Computed values

compound	space group	method	result
Co2Cu2In2BiSb	Pm	r²SCAN	average distance from Bi to its 7 nearest neighbors 2.802 angstrom; average distance from Sb to its 7 nearest neighbors 2.766 angstrom
SrHg2InBi	C2/m	r²SCAN	average distance from Bi to its 7 nearest neighbors 3.236 angstrom